Simulation summary

Crystal; Space group; Case; Theory; Remark; Result
kesterite-type ZnAg2GeS4; -; -; HSEsol; -; "clamped-ion dielectric permittivity ε(∞) 6.03; lowest Γ-point optical vibrational wavenumber 37 1/cm; highest optical phonon frequency for q → 0 including the nonanalytic term 416 1/cm; maximum eigenvalue of the total (electronic + ionic) static dielectric tensor 8.5"
tetragonal Zr3P; P42/n; (101) slab; r²SCAN; -; E_vac − E_F 3.5 eV
orthorhombic Au2PdY; Pmmn; (021) slab; r²SCAN; -; specific surface energy 1.2 J m⁻²
triclinic TaSb3O7; P1; -; r²SCAN; -; ε_elec from r2SCAN 5.25
triclinic K5Li3Ti8O40As8; P1; -; r2SCANh; -; static k value 17
SnTi3C2 MAX phase; -; -; r²SCAN; -; magnetic moment 0.0 μB/atom
rhombohedral BiAlB2O6; R-3; -; r2SCAN0; -; formation enthalpy -2.5 eV/atom
monoclinic Zn3K2O4; C2/c; (110) slab; r²SCAN; may be polar; specific surface energy 0.9 J m⁻²
Ca3Pd2As3; Cmcm; no spin; r²SCAN; -; atomic volume 22 Å3/atom
monoclinic Sc4SbS2; C2/m; -; r2SCAN+rVV10; -; magnetic moment 0.0 μB/atom
orthorhombic Pt5Mn; Cmmm; -; r²SCAN; -; magnetic moment 0.9 μB/atom
rhombohedral Zr2HfC; R-3m; -; the Boltzmann equation for a metal (r2SCAN, scaled by Ziman's formula, with PBEsol's spin-orbit correction); -; phonon-limited resistivity at 77 K from the Ziman formula (r2SCAN, including any spin-orbit correction) 9.47 μΩ·cm
rhombohedral TiMn3Cu2S8; R-3m; -; r²SCAN; -; formation enthalpy -0.9 eV/atom
hexagonal TlZr4C3; P63/mmc; (0001) slab; r²SCAN; -; specific surface energy 1.7 J m⁻²
trigonal SrSiTeO6; P312; -; Boltzmann equation in r2SCAN; -; "fractional contribution of intermode tunnelling to κ_ph at T = 300 K from the phonon Boltzmann equation in r2SCAN 2.00 %; ratio of largest to smallest principal lattice thermal conductivity at 300 K from the phonon Boltzmann equation at the r²SCAN level 2.05; lowest principal lattice thermal conductivity at 300 K from the phonon Boltzmann equation with r2SCAN force constants 6.30 W/mK; average relative linewidth ⟨Γ/ω⟩ at 300 K from the r2SCAN phonon Boltzmann equation 0.90 %; r2SCAN direction-averaged lattice thermal conductivity κ_L at 300 K 10.71 W/mK"
cubic Al5In3O12; Ia-3d; -; HSE06; -; atomic volume 10 Å3/atom